First-principles data

Calculations on the (100) surface plane of ordered InAs0.6Sb0.4 (C2/m) (film thickness 9.3 Å) with SCAN+rVV10 yield a work function of 4.65 eV.
Calculations on the (11-20) surface plane of Ag2Al7 (P-31m) (film thickness 10.2 Å) with MGGAC yield a work function of 4.27 eV.
Calculations on the (11-20) surface plane of Hf2Ta2CN3 (P-3m1) (film thickness 4.6 Å) with DFT-PBEsol yield a work function of 4.00 eV.
Calculations on the (001) surface plane of NpB12 (Fm-3m) (film thickness 3.7 Å) with DFT-PBEsol yield a work function of 5.85 eV.
Calculations on the (110) surface plane of LaYRuCu (F-43m) (film thickness 12.2 Å) with HSEsol+SOC yield a work function of 3.01 eV.
With r²SCAN+rVV10, we obtain for the (10-10) surface of Mg3ZnAl3Ge2 (P-62m) (11.7 Å film) a work function of 3.77 eV.
Calculations on the (100) surface plane of PuSbTe (P4/nmm) (film thickness 8.5 Å) with DFT-PBEsol yield a work function of 4.12 eV.
With HSE03+SOC, we obtain for the (110) surface plane of BaCa2Au2 (Cmc21) (film thickness 8.3 Å) a work function of 2.55 eV.
With DFT-PBEsol, we obtain for the (100) surface plane of Ir4CuGa3 (I4/mmm) (film thickness 6.4 Å) a work function of 5.10 eV.
With DFT-HSE06, we obtain for the (100) surface plane of Hf3ZnGa3 (C2/m) (film thickness 9.5 Å) a work function of 3.99 eV.
Calculations on the (010) surface of Ta2Se3 (P21/m) (6.7 Å film) with DFT-r2SCAN yield a work function of 4.82 eV.
With DFT-HSE06, we obtain for the (010) surface of Ru3CuAl8 (Immm) (8.3 Å film) (remark: doubtful) a work function of 3.16 eV.
Calculations on the (10-10) surface plane of BaMo3Se3 (P63/m) (film thickness 7.7 Å) with DFT-r2SCAN yield a work function of 2.52 eV.
With DFT-r2SCAN, we obtain for the (010) surface plane of Hf3WC4 (C2/m) (film thickness 4.8 Å) a work function of 3.68 eV.
With DFT-PBEsol, we obtain for the (110) surface plane of TiNbRu2 (P4/mmm) (film thickness 4.3 Å) a work function of 4.41 eV.
With DFT-r2SCAN, we obtain for the (010) surface plane of CrIrNi (P21/m) (film thickness 8.3 Å) a work function of 5.24 eV.
Calculations on the (100) surface of WSi2C3 (I-4m2) (9.3 Å film) with DFT-HSE06 (remark: doubtful) yield a work function of 5.10 eV.
Calculations on the (100) surface plane of CaMnFeGe2 (I-4m2) (film thickness 3.9 Å) with DFT (LDA) yield a work function of 3.70 eV.
With r²SCAN+SOC, we obtain for the (100) surface plane of RhPt3 (I4/mmm) (film thickness 3.9 Å) a work function of 5.63 eV.
With vdW-DF2, we obtain for a (11-20) film of PtFeO2 (about 8 Å thick (on the ordered crystal's own axes)) a work function of 4.68 eV.
With r²SCAN+D3(BJ), we obtain for the (110) surface of MgTiZn2 (Fm-3m) (11.1 Å film) a work function of 4.41 eV.
With WC, we obtain for the (10-10) surface plane of FeGa2Al6 (P-62m) (film thickness 12.1 Å) a work function of 4.27 eV.
With DFT-PBEsol, we obtain for the (110) surface plane of Au2AgZn (P4/mmm) (film thickness 8.5 Å) a work function of 4.72 eV.
With r²SCAN+SOC, we obtain for the (100) surface of Sc2Cu2Sn (P4/mbm) (7.1 Å film) a work function of 3.54 eV.